Calculated properties

- 1T-nickel ditelluride in P-3m1: PBE+D3(BJ) lowest Γ-point phonon frequency excluding acoustic modes (imaginary reported as negative) 83.47 cm⁻¹
- tetragonal Al2LuYO6 in I-42m: PBE lowest Γ-point phonon frequency excluding acoustic modes (imaginary reported as negative) -194.1 cm⁻¹
- monoclinic Sn2FeNaO6 in C2/c: MACE-MPA-0 (machine-learned potential) (remark: not the ground state) lowest Γ-point phonon frequency excluding acoustic modes (imaginary reported as negative) 74.31 cm⁻¹
- tetragonal Pd2BaP2 in P4/mmm: r²SCAN lowest Γ-point phonon frequency excluding acoustic modes (imaginary reported as negative) 83.61 cm⁻¹
- B2 MgLa, -0.5% biaxial strain in the (110) plane: PET-OMAD-S (machine-learned potential) lowest Γ-point phonon frequency excluding acoustic modes (imaginary reported as negative) 190.5 cm⁻¹
- orthorhombic CuPb2O3 in Immm: MACE-MPA-0 (machine-learned potential) lowest Γ-point phonon frequency excluding acoustic modes (imaginary reported as negative) -125.5 cm⁻¹
- SnGeO4 in Cmmm: LDA lowest Γ-point phonon frequency excluding acoustic modes (imaginary reported as negative) 57.97 cm⁻¹
- trigonal ordered Ti0.5Zr0.5S2 in P3m1: PBE+D3(BJ) lowest Γ-point phonon frequency excluding acoustic modes (imaginary reported as negative) 20.26 cm⁻¹
- rhombohedral potassium lutetium tetrafluoride in R-3m: PBE lowest Γ-point phonon frequency excluding acoustic modes (imaginary reported as negative) 86.68 cm⁻¹
- trigonal Sn2ZrBa3O9 in P-3m1: PBE lowest Γ-point phonon frequency excluding acoustic modes (imaginary reported as negative) 89.27 cm⁻¹
- monoclinic Zn6SSe5 in Cm: Stillinger-Weber (force field) lowest Γ-point phonon frequency excluding acoustic modes (imaginary reported as negative) 76.07 cm⁻¹
- beta-gallium selenide, at 0.5 GPa: PET-OMAD-S+D3(BJ) (machine-learned potential) lowest Γ-point phonon frequency excluding acoustic modes (imaginary reported as negative) 24.94 cm⁻¹
- BSb, sheet, +2% biaxial strain in its plane: PBE lowest Γ-point phonon frequency excluding acoustic modes (imaginary reported as negative) 91.72 cm⁻¹
- beta-nickel monoaluminide, -1% biaxial strain in the (001) plane: PBE lowest Γ-point phonon frequency excluding acoustic modes (imaginary reported as negative) 291.2 cm⁻¹
- rhombohedral B4AlNP4 in R3m: PET-OMat-S (machine-learned potential) lowest Γ-point phonon frequency excluding acoustic modes (imaginary reported as negative) 126.2 cm⁻¹
- ε-iron monosilicide, +0.8% biaxial strain in the (001) plane: PBEsol lowest Γ-point phonon frequency excluding acoustic modes (imaginary reported as negative) 207.7 cm⁻¹
- cubic potassium fluoride in Fm-3m, +2.4% biaxial strain in the (111) plane: PBE lowest Γ-point phonon frequency excluding acoustic modes (imaginary reported as negative) 153.4 cm⁻¹, mean electronic dielectric constant ε∞ 1.940, static refractive index n(0) averaged over directions 1.393, ne − no -0.004 [lab value: unstrained KF (Fm-3m): electronic permittivity = 1.85; unstrained KF (carobbiite, Fm-3m): refractive index = 1.362 (at 589 nm)]
- MoP in P-6m2, -1% biaxial strain in the (10-10) plane: vdW-DF-cx lowest Γ-point phonon frequency excluding acoustic modes (imaginary reported as negative) 418.3 cm⁻¹
- cubic RuWSi in F-43m: MACE-MPA-0 (machine-learned potential) lowest Γ-point phonon frequency excluding acoustic modes (imaginary reported as negative) 204.7 cm⁻¹
- rhombohedral AlScMgO4 in R3m, at 8 GPa: PET-OMAD-S (machine-learned potential) lowest Γ-point phonon frequency excluding acoustic modes (imaginary reported as negative) 139.1 cm⁻¹
- cubic BiHfSrLiO6 in F-43m: PET-OMAD-S+D3(BJ) (machine-learned potential) lowest Γ-point phonon frequency excluding acoustic modes (imaginary reported as negative) -209.3 cm⁻¹
- rhombohedral Al3AsS3 in R3m: PET-OMat-S (machine-learned potential) lowest Γ-point phonon frequency excluding acoustic modes (imaginary reported as negative) 72.41 cm⁻¹
- hexagonal MoSiC2 in P63mc: LDA lowest Γ-point phonon frequency excluding acoustic modes (imaginary reported as negative) 76.96 cm⁻¹
- 2H-WTe2 in P63/mmc: vdW-DF-C09 lowest Γ-point phonon frequency excluding acoustic modes (imaginary reported as negative) 31.74 cm⁻¹